DFT results

According to HSE, Ti(SeO3)2 (Pa-3) has a calculated least direct gap of 4.34 eV.
At the r2SCAN+rVV10 level, PrAgO2 (R-3m) shows a bulk modulus of 107 GPa.
According to r2SCAN+rVV10, Cs2Pd3SnSe6 (R-3m) has a formation energy of -0.78 eV per atom.
At the HSE level, Na2NiC6 (P4/mmm) shows an electronic permittivity of 4.21, a lowest optical vibration at Γ of 71 cm⁻¹ and a highest vibration at Γ, with the longitudinal shift of 2107 cm⁻¹.
At the HSE level, Al4O2(BO4)(BO3) (Cmc2_1) shows a formation energy of -2.92 eV per atom. Experimentally, Al4O2(BO4)(BO3) (phase not stated) has a formation enthalpy of -1121.1 kcal/mol (298 K).
According to r2SCAN+U, ZnPt3O7 (Pmn2_1) (temperature: 300) has a lattice thermal conductivity along c at 300 K by the Boltzmann equation in r2SCAN+U of 23.76 W/(m K).
At the r²SCAN level, MgIn5Ga (Pbcm) shows a shear modulus of 5 GPa and a Young's modulus of 16 GPa.
According to r²SCAN, SrHfZr2N4 (R-3m) has a calculated band gap of 0.00 eV.
According to r²SCAN, LaHfN2 (R-3m) has a least plasma energy over polarisations of 4.58 eV, a ratio of the second-greatest to the greatest of the three principal plasma energies of 1, a share of sunlight that a flat surface absorbs of 47 %, a transmittance of daylight through a film 10 nm thick of 78 %, a plasmonic quality −ε1/ε2 at 633 nm of 0.77 and a reflectance at 633 nm of 42 %.
According to r²SCAN, BaS8 (P2/c) has a bulk modulus of 10 GPa.
At the r²SCAN level, Mg2ZnF6 (Pnnm) shows a calculated band gap of 6.11 eV.
At the HSE level, Ge7Se (Cmcm) shows a formation energy of -0.03 eV per atom.
According to r2SCAN+rVV10, Be8SnTe10 (P2221) has a magnetic moment of 0.00 μB per atom.
According to r2SCAN+DMFT at 600 K with J = 0.82 eV, no U on the anions and a fixed double counting, paramagnetic, from the conductivity under 0.5 eV, Li2Mn2GeAs (P4mm) (j: 0.82, double counting: fixed, bands: r2scan, kelvin: 600, wavelength: 5000) has a plasma energy of the conductivity under 0.5 eV by DMFT of 2.54 eV.
At the rev-vdW-DF2 level, BaZnOTe (R3m) shows a magnetic moment of 0.00 μB per atom.
At the r²SCAN level, K2RuSn4 (I4/mcm) shows a volume of 36.5 Å³ per atom.
According to r2SCAN+U with independent particles and r2SCAN+U's gap, at long wavelengths, Sc3VO6 (R-3) has a long-wave birefringence by independent particles of 0.013 and a long-wave refractive index by independent particles of 2.15.
According to HSE, InSn2Br5 (I4/mcm) has a calculated band gap of 2.80 eV.
At the r2SCAN+rVV10 level, BaTlBi (P3m1) shows a magnetic moment of 0.00 μB per atom.
At the r2SCAN+rVV10 level, HgZrHSCl (P3m1) shows a bulk modulus of 36 GPa.
At the HSE level, rocksalt calcium monotelluride (Fm-3m) (remark: without LO-TO splitting) shows a highest zone-center phonon of 155 cm⁻¹.
According to r2SCAN+rVV10, InPSe2S2 (C2/m) has a magnetic moment of 0.00 μB per atom.
According to r²SCAN, ScHf2Ir2PtSnBiTe (Imm2) has a density of 12.34 g/cm³ and a cohesive energy of 5.87 eV/atom.
At the r²SCAN level, KHf2Ni2BiSb2 (P3m1) shows a bulk modulus of 58 GPa.